## *RuO3(OH) + *H → *RuO3 + *H2O on Ru(0001)
optB88-vdW//rev-vdW-DF2 results
remark: the same calculation in rev-vdW-DF2 missed its lab check; a lower path, on which other bonds change too, may exist
activation barrier from the separately adsorbed reactants: 1.56 eV

## *MoCl5 + *Al → *MoCl4 + *AlCl on Mo(321)
RPBE//rev-vdW-DF2 results
remark: the barrier may be far too high, as the path may not begin at the reactant's lowest pose
activation barrier from the separately adsorbed reactants: 0.64 eV